Computed values

HSE06 predicts that Li<sub>4</sub>BaSrCaSi<sub>2</sub>N<sub>6</sub> (space group P1) has a calculated band gap of 3.3 eV.